Simulation summary

| Formula | Case | Method | Remark | Result |
|---|---|---|---|---|
| the reaction CH3CCC(CH3)O* → CH3CCCCH3* + O* on Al/Ni-terminated NiAl(110) | - | harmonic transition-state theory on RPBE//rev-vdW-DF2 | - | log10 of the rate constant of the forward reaction in s⁻¹ at 200 °C 1.4; log10 of the rate constant of the forward reaction in s⁻¹ at 300 °C 3.4; log10 of the rate constant of the forward reaction in s⁻¹ at 400 °C 4.8; log10 of the site-normalized backward rate constant in s⁻¹ at unit coverages, 300 °C 2.8; log10 of the reactive sticking coefficient at 300 °C -5.7 |
| dissociation of adsorbed BH2F into adsorbed BH2 and F on W(110) | - | harmonic transition-state theory on RPBE//rev-vdW-DF2 | - | log10 of the rate constant of the forward reaction in s⁻¹ at 200 °C 6.6; log10 of the rate constant of the forward reaction in s⁻¹ at 300 °C 7.7; log10 of the rate constant of the forward reaction in s⁻¹ at 400 °C 8.4; log10 of the site-normalized backward rate constant in s⁻¹ at unit coverages, 300 °C 6.0; log10 of the reactive sticking coefficient at 300 °C 0.0 |
| CH3CHC* dissociation to CH2CHC* + H* on the CoSi(100) surface exposing both Co and Si | - | harmonic transition-state theory on rev-vdW-DF2 | this method missed its lab check on barriers | log10 of the rate constant of the forward reaction in s⁻¹ at 200 °C 7.6; log10 of the rate constant of the forward reaction in s⁻¹ at 300 °C 8.4; log10 of the rate constant of the forward reaction in s⁻¹ at 400 °C 9.0; log10 of the site-normalized backward rate constant in s⁻¹ at unit coverages, 300 °C 9.4 |
| hydrogen transfer from adsorbed CH3C(CH3)NH to the Si-terminated (10-11) surface of hexagonal MoSi2 to form adsorbed CH3C(CH3)N | - | harmonic transition-state theory on rev-vdW-DF2 | this method missed its lab check on barriers | log10 of the rate constant of the forward reaction in s⁻¹ at 200 °C 4.6; log10 of the rate constant of the forward reaction in s⁻¹ at 300 °C 6.4; log10 of the rate constant of the forward reaction in s⁻¹ at 400 °C 7.7; log10 of the site-normalized backward rate constant in s⁻¹ at unit coverages, 300 °C 2.5; log10 of the reactive sticking coefficient at 300 °C 0.0 |
| the reaction Ti(C2H5)F3* → Ti(C2H4)F3* + H* on Al-terminated γ-TiAl(110) | - | harmonic transition-state theory on rev-vdW-DF2 | this method missed its lab check on barriers; the barrier may be too low, as DFT didn't follow the whole path | log10 of the rate constant of the forward reaction in s⁻¹ at 200 °C 6.3; log10 of the rate constant of the forward reaction in s⁻¹ at 300 °C 7.5; log10 of the rate constant of the forward reaction in s⁻¹ at 400 °C 8.4; log10 of the site-normalized backward rate constant in s⁻¹ at unit coverages, 300 °C 8.3 |
| the reaction Al(C2H5)3Cl* + Rh(CO)2* → Al(C2H5)2Cl* + Rh(C2H5)(CO)2* on Al/Rh-terminated RhAl(110) | - | harmonic transition-state theory on optB88-vdW//rev-vdW-DF2 | the same calculation in rev-vdW-DF2 missed its lab check on barriers; only an estimate, as no saddle converged | 200 °C forward rate constant per site at unit coverages, log10(k/s⁻¹) 7.1; 300 °C forward rate constant per site at unit coverages, log10(k/s⁻¹) 8.1; 400 °C forward rate constant per site at unit coverages, log10(k/s⁻¹) 8.8; log10 of the site-normalized backward rate constant in s⁻¹ at unit coverages, 300 °C 4.9 |
| the reaction Ti(NH2)F3* → Ti(NH)F3* + H* on N/Ti-terminated TiN(100) | - | harmonic transition-state theory on r2SCAN+rVV10//rev-vdW-DF2 | the same calculation in rev-vdW-DF2 missed its lab check on barriers | log10 of the rate constant of the forward reaction in s⁻¹ at 200 °C -0.8; log10 of the rate constant of the forward reaction in s⁻¹ at 300 °C 1.6; log10 of the rate constant of the forward reaction in s⁻¹ at 400 °C 3.2; log10 of the site-normalized backward rate constant in s⁻¹ at unit coverages, 300 °C 6.5 |
| decomposition of surface-bound Rh(CH2CHCH2)3 to surface-bound Rh(CH2CHCH2)2(CH2CHCH) and H on Rh(111) with 3.8 coadsorbed NH per nm² | lateral cell area: 1.57 nm² | harmonic transition-state theory on rev-vdW-DF2 | this method missed its lab check on clean surfaces' barriers; may be too fast, as any rise to the separated fragments isn't counted | log10 of the rate constant of the forward reaction in s⁻¹ at 200 °C 6.4; log10 of the rate constant of the forward reaction in s⁻¹ at 300 °C 7.6; log10 of the rate constant of the forward reaction in s⁻¹ at 400 °C 8.5 |
| the reaction Al(Me-amd)(CH3)2* → Al(CH3)2* + Me-amd* on Al-terminated θ-CuAl2(001) | Me-amd: N,N'-dimethylacetamidinate | harmonic transition-state theory on optB88-vdW//rev-vdW-DF2 | the same calculation in rev-vdW-DF2 missed its lab check on barriers | log10 of the rate constant of the forward reaction in s⁻¹ at 200 °C 7.8; log10 of the rate constant of the forward reaction in s⁻¹ at 300 °C 9.0; log10 of the rate constant of the forward reaction in s⁻¹ at 400 °C 9.8; log10 of the site-normalized backward rate constant in s⁻¹ at unit coverages, 300 °C 11.9; log10 of the reactive sticking coefficient at 300 °C 0.0 |
| SiBrCl2(a) → SiCl2(a) + Br(a) on the Si-terminated (112) face of the tetragonal polymorph of WSi2 | - | harmonic transition-state theory on r2SCAN+rVV10//rev-vdW-DF2 | the same calculation in rev-vdW-DF2 missed its lab check on barriers; the saddle is mainly another motion than the bond's breaking | log10 of the rate constant of the forward reaction in s⁻¹ at 200 °C 10.3; log10 of the rate constant of the forward reaction in s⁻¹ at 300 °C 10.6; log10 of the rate constant of the forward reaction in s⁻¹ at 400 °C 10.8; log10 of the site-normalized backward rate constant in s⁻¹ at unit coverages, 300 °C 6.0 |
| surface step H2O* + Br* ⟶ HBr* + OH* on Mo3Si(110) terminated by Si | - | harmonic transition-state theory on rev-vdW-DF2 | this method missed its lab check on barriers | 200 °C forward rate constant per site at unit coverages, log10(k/s⁻¹) 6.0; 300 °C forward rate constant per site at unit coverages, log10(k/s⁻¹) 7.1; 400 °C forward rate constant per site at unit coverages, log10(k/s⁻¹) 8.0; log10 of the site-normalized backward rate constant in s⁻¹ at unit coverages, 300 °C 11.6 |
| reaction Ir(MeCp)(chd)* + O* → Ir(cyclo[C(CH2)CHCHCHCH])(chd)* + OH* on Ir(211) | chd: 1,3-cyclohexadiene | harmonic transition-state theory on r2SCAN+rVV10//rev-vdW-DF2 | the same calculation in rev-vdW-DF2 missed its lab check on barriers | 200 °C forward rate constant per site at unit coverages, log10(k/s⁻¹) -11.0; 300 °C forward rate constant per site at unit coverages, log10(k/s⁻¹) -6.9; 400 °C forward rate constant per site at unit coverages, log10(k/s⁻¹) -4.0 |
| splitting of surface-bound TiF into adsorbed titanium and fluorine atoms on Al-terminated Al3Ti(110) | - | harmonic transition-state theory on RPBE//rev-vdW-DF2 | - | log10 of the rate constant of the forward reaction in s⁻¹ at 200 °C -0.7; log10 of the rate constant of the forward reaction in s⁻¹ at 300 °C 1.6; log10 of the rate constant of the forward reaction in s⁻¹ at 400 °C 3.2; log10 of the site-normalized backward rate constant in s⁻¹ at unit coverages, 300 °C 11.3 |
| dissociation step *Al(C2H5)2Cl → *Al(C2H5)Cl + *C2H5 on the (110) facet of CoAl terminated by both Al and Co | - | harmonic transition-state theory on r2SCAN+rVV10//rev-vdW-DF2 | the same calculation in rev-vdW-DF2 missed its lab check on barriers; the slab's lower magnetic state isn't used | log10 of the rate constant of the forward reaction in s⁻¹ at 200 °C 11.8; log10 of the rate constant of the forward reaction in s⁻¹ at 300 °C 11.9; log10 of the rate constant of the forward reaction in s⁻¹ at 400 °C 12.0; log10 of the site-normalized backward rate constant in s⁻¹ at unit coverages, 300 °C 5.3; log10 of the reactive sticking coefficient at 300 °C 0.0 |
| the reaction CH3CHCH* → CH3CCH* + H* on Ni/Si-terminated NiSi(111) | - | harmonic transition-state theory on optB88-vdW//rev-vdW-DF2 | the same calculation in rev-vdW-DF2 missed its lab check on barriers | log10 of the rate constant of the forward reaction in s⁻¹ at 200 °C -0.2; log10 of the rate constant of the forward reaction in s⁻¹ at 300 °C 2.1; log10 of the rate constant of the forward reaction in s⁻¹ at 400 °C 3.8; log10 of the site-normalized backward rate constant in s⁻¹ at unit coverages, 300 °C 1.9 |
| MoOCl4* → MoCl4* + O* on Mo(110) precovered with 5.3 H/nm² | lateral cell area: 1.12 nm² | harmonic transition-state theory on rev-vdW-DF2 | this method missed its lab check on clean surfaces' barriers; an adsorbed state may be short-lived; it may split as it lands; the saddle has no imaginary mode on a rigid slab; may be too fast, as any rise to the separated fragments isn't counted | log10 of the rate constant of the forward reaction in s⁻¹ at 200 °C 12.5; log10 of the rate constant of the forward reaction in s⁻¹ at 300 °C 12.5; log10 of the rate constant of the forward reaction in s⁻¹ at 400 °C 12.5 |
| reaction RuCp2* + O* → Ru(cyclo[CCHCHCHCH])(Cp)* + OH* on Ru(10-15) | - | harmonic transition-state theory on r2SCAN+rVV10//rev-vdW-DF2 | the same calculation in rev-vdW-DF2 missed its lab check on barriers; a lower minimum lies just before the saddle | 200 °C forward rate constant per site at unit coverages, log10(k/s⁻¹) 2.8; 300 °C forward rate constant per site at unit coverages, log10(k/s⁻¹) 4.6; 400 °C forward rate constant per site at unit coverages, log10(k/s⁻¹) 5.9 |
| reaction CH2C* → CH2* + C* on N-terminated ε-TaN(10-11) | - | harmonic transition-state theory on RPBE//rev-vdW-DF2 | - | log10 of the rate constant of the forward reaction in s⁻¹ at 200 °C -8.5; log10 of the rate constant of the forward reaction in s⁻¹ at 300 °C -4.7; log10 of the rate constant of the forward reaction in s⁻¹ at 400 °C -2.0; log10 of the site-normalized backward rate constant in s⁻¹ at unit coverages, 300 °C -1.1 |
| dissociation of adsorbed CH2CHCHO into adsorbed CHCHCHO and H on Cu(111) | - | harmonic transition-state theory on optB88-vdW//rev-vdW-DF2 | the same calculation in rev-vdW-DF2 missed its lab check on barriers | log10 of the rate constant of the forward reaction in s⁻¹ at 200 °C 0.7; log10 of the rate constant of the forward reaction in s⁻¹ at 300 °C 3.0; log10 of the rate constant of the forward reaction in s⁻¹ at 400 °C 4.5; log10 of the site-normalized backward rate constant in s⁻¹ at unit coverages, 300 °C 6.8; log10 of the reactive sticking coefficient at 300 °C -8.1 |
| the reaction CH3CH2CH* → CH3CH2C* + H* on Si-terminated C54-TiSi2(111) | - | harmonic transition-state theory on optB88-vdW//rev-vdW-DF2 | the same calculation in rev-vdW-DF2 missed its lab check on barriers | log10 of the rate constant of the forward reaction in s⁻¹ at 200 °C 7.6; log10 of the rate constant of the forward reaction in s⁻¹ at 300 °C 8.5; log10 of the rate constant of the forward reaction in s⁻¹ at 400 °C 9.2; log10 of the site-normalized backward rate constant in s⁻¹ at unit coverages, 300 °C 8.5 |
| reaction Si2* → 2 Si* on Si-terminated MnP-type RhSi(011) (axes b < a < c) | - | harmonic transition-state theory on optB88-vdW//rev-vdW-DF2 | the same calculation in rev-vdW-DF2 missed its lab check on barriers | log10 of the rate constant of the forward reaction in s⁻¹ at 200 °C 11.7; log10 of the rate constant of the forward reaction in s⁻¹ at 300 °C 11.9; log10 of the rate constant of the forward reaction in s⁻¹ at 400 °C 12.0; log10 of the site-normalized backward rate constant in s⁻¹ at unit coverages, 300 °C 7.6 |
| splitting of chemisorbed SiCl3CH3 into adsorbed SiCl2CH3 and a chlorine adatom on Si-terminated NiSi2(111) | - | harmonic transition-state theory on RPBE//rev-vdW-DF2 | the reactant is unbound in this method, so this means little | log10 of the rate constant of the forward reaction in s⁻¹ at 200 °C 0.3; log10 of the rate constant of the forward reaction in s⁻¹ at 300 °C 2.4; log10 of the rate constant of the forward reaction in s⁻¹ at 400 °C 3.8 |
| splitting of surface-bound SiClOC(CH3)(CHC(CH3)(O)) into acac* and SiCl* on the Co/Si-terminated (110) facet of CoSi2 | acac: acetylacetonate | harmonic transition-state theory on r2SCAN+rVV10//rev-vdW-DF2 | the same calculation in rev-vdW-DF2 missed its lab check on barriers | log10 of the rate constant of the forward reaction in s⁻¹ at 200 °C 5.2; log10 of the rate constant of the forward reaction in s⁻¹ at 300 °C 6.6; log10 of the rate constant of the forward reaction in s⁻¹ at 400 °C 7.5; log10 of the site-normalized backward rate constant in s⁻¹ at unit coverages, 300 °C 2.7 |
| cyclo[CH(SiCl)CHCHCHCH](a) → cyclo[CH(Si)CHCHCHCH](a) + Cl(a) step on a NbSi2(10-12) slab with Si termination | - | harmonic transition-state theory on RPBE//rev-vdW-DF2 | the barrier may be too low, as DFT didn't follow the whole path | log10 of the rate constant of the forward reaction in s⁻¹ at 200 °C 8.5; log10 of the rate constant of the forward reaction in s⁻¹ at 300 °C 9.1; log10 of the rate constant of the forward reaction in s⁻¹ at 400 °C 9.5; log10 of the site-normalized backward rate constant in s⁻¹ at unit coverages, 300 °C 3.7 |